With DFT-PBE, we obtain for Ge2Sn4S3Se3 [P2/m] (remark: doubtful: it includes the strain energy of another functional's geometry) an E_form of -0.3 eV per atom.

Calculations on neutral vanadium on the Mn site in B2 MnV (32-atom cell) with DFT (LDA) (remark: doubtful: the average over energy may be far from the value at the Fermi level itself, and can even change the other way) yield an electronic density of states near the Fermi level (within about 0.4 eV) of 0.549 states/eV per atom.

With PET-MAD-S 1.6 (machine-learned potential), we obtain for monoclinic Cd2HgMg2Te8Zn3 [Cm, monoclinic] a VRH shear modulus G of 16.31 GPa, a Young's modulus (Voigt–Reuss–Hill average) of 43.14 GPa, a maximum zone-centre vibrational frequency of the computational cell of 267.0 cm-1, an alloy formation enthalpy from the Pmm2 parent compounds MgCdHg2Te4 and MgCdZn2Te4 of 1.380 meV per atom, an isotropic Poisson ratio (VRH) of 0.323 and a longitudinal wave velocity of the polycrystalline aggregate of 3.380 km/s.

With DFT-r2SCAN, we obtain for Ta on a lattice site in fcc scandium (1 in 27) an electronic density of states near the Fermi level (within about 0.4 eV) of 1.643 states/eV per atom.

Calculations on the rhombohedral Pd-Ni compound PdNi(11-20) surface [R-3m, rhombohedral] (8.0 Å film) with DFT (LDA) yield a specific surface energy of 2.5 J/m^2.

Measurements on TiSi (Pnma) find a formation enthalpy of -39.2 kcal/mol, or -0.85 eV/atom (orthorhombic). With DFT-PBE, we obtain for FeB-type TiSi [Pnma] an E_form of -0.8 eV per atom.

With DFT-PBEsol, we obtain for a (100)-oriented surface of scrutinyite (lead dioxide) (10.1 Å film) a nearest-neighbor distance averaged over all atoms of 2.119 Å, a height difference between the highest and lowest nuclei in the film of 9.829 Å and a shortest interatomic contact of 2.078 Å.

With DFT-PBEsol, we obtain for a (100) film of Co-Cu-Al compound CoCuAl (about 7 Å thick, with Sn for the outermost Al) an electronic density of states near the Fermi level (within about 0.2 eV) of 0.915 states/eV per atom, a spin polarization ratio near the Fermi energy of -19.18 % and a maximum atom-resolved spin moment of 1.321 μB.

Calculations on Sb incorporated on the S sublattice (site 4 of 4) in monoclinic MoS2Te2W [Pm, monoclinic] (25% Sb) with r²SCAN+rVV10 yield an electronic density of states near the Fermi level (within about 0.4 eV) of 0.327 states/eV per atom.

With DFT-PBE, we obtain for AlB2N3 [Imm2] an a-axis lattice constant of 2.734 Å, a lattice parameter b of 8.216 Å, a cell length c of 3.938 Å, a theoretical density of 3.402 g/cc, a nearest-neighbor distance averaged over all atoms of 1.622 Å and a shortest interatomic contact of 1.575 Å.

Calculations on monoclinic C3Cd2MgN6 [C2/m, monoclinic] with DFT-r2SCAN yield a shortest interatomic contact of 1.229 Å.

Calculations on the rhombohedral gallium indium arsenide GaIn3As4(11-20) surface [R3m, rhombohedral] (10.8 Å film) with DFT-PBE yield a nearest-neighbor distance averaged over all atoms of 2.591 Å, a height difference between the highest and lowest nuclei in the film of 9.308 Å and a shortest interatomic contact of 2.454 Å.